Calculated properties

MnSc2S2Se2 [P1, no. 1]
functional: SevenNet-l3i5 (machine-learned potential)
isotropic shear modulus μ (Hill approximation): 10.40 GPa
VRH-averaged elastic modulus E: 27.38 GPa
isotropic Poisson ratio (VRH): 0.316
longitudinal sound speed in the polycrystalline material: 3.519 km/s
speed of sound (shear waves, polycrystal): 1.825 km/s
ΘD (elastic): 200.6 K